{"compound": "slab model of the orthorhombic Pca21 Hf0.5Zr0.5O2 (001) surface (free-standing, 6 cation layers)", "system": "polar axis c, Hf and Zr in alternate planes, 1×2 cell, with 2 × (OH⁻ added on the positive face and H⁺ added on the negative face), doped with 1 Y for Hf and 1 interstitial H per 53 Å² cell, dopants in the outermost cation layer at the polarization's negative face", "method": "r2SCAN on r2SCAN+rVV10 geometries", "remark": "not checked against measurements", "solution energy (taking up bixbyite Y2O3 and H2O and giving off monoclinic HfO2) [eV per Y]": -1.627}
{"compound": "M-phase (P21/c) HfO2 (-111) film with 6 layers of metal ions and vacuum on both sides", "system": "2 Hf of the second cation layer replaced by Y, with 1 O vacancy, per 44 Å² cell, no adsorbates", "method": "LDA on r2SCAN+rVV10 geometries", "remark": "not checked against measurements; includes a move of the O vacancy to the surface", "solution energy (taking up bixbyite Y2O3 and giving off monoclinic HfO2) [eV per Y]": 0.159, "change on doping in the vacuum-level step (face near the dopants minus far face) [eV]": -0.77}
{"compound": "slab model of the orthorhombic Pca21 ZrO2 (111) surface (free-standing, 6 cation layers)", "system": "c as the polar axis, (1×2) cell, adsorbates: 2 OH⁻ (positive face) and 2 H⁺ (negative face), defects per 92 Å² cell: 2 Y_Zr and 1 V_O, dopant site: outermost cation layer at the negative polar face", "method": "r2SCAN on r2SCAN+rVV10 geometries", "remark": "not checked against measurements; includes a lasting rearrangement of the host", "solution energy (taking up bixbyite Y2O3 and giving off monoclinic ZrO2) [eV per Y]": -0.596}
{"compound": "a free-standing (110) film of 6 cation layers cut from rutile (P42/mnm) TiO2", "system": "2×1 cell, bare, doped with 1 Y for Ti and 1 interstitial H per 38 Å² cell, dopants in the middle layers", "method": "one-shot HSE06 on r2SCAN+rVV10 orbitals and geometries", "remark": "not checked against measurements", "solution energy (taking up bixbyite Y2O3 and H2O and giving off rutile TiO2) [eV per Y]": 0.834}